An O atom (bonded to 2 In and 1 Ga; 3.06 Å from the defect) at interstitial H (charge -1; as a hydroxyl; nearest metals Ga at 2.4 Å, In at 2.5 Å, Ga at 3.0 Å, In at 3.3 Å and Ga at 3.3 Å) in amorphous InGaZnO_x (In/Ga/Zn molar ratio 1/2/1) was studied in r2SCAN (remark: such values missed their lab check; a learned potential made the glass; metals trap two of the electrons, and in HSE06 such forms are almost never as stable as charge +1; includes a lasting rearrangement of the glass), where its C_Q (e²qQ/h) of ¹⁷O equals 4.81 MHz and its electric-field-gradient (EFG) asymmetry η equals 0.63. An O atom (bonded to 1 Ga and 3 Zn at 1.85 to 2.05 Å) in amorphous Ga-Zn oxide (Ga:Zn = 1:5) (defect-free, quenched sample 2) was studied in HSE06 on r²SCAN geometries (remark: such values missed their lab check; a learned potential made the glass), where its C_Q (e²qQ/h) of ¹⁷O equals -2.47 MHz.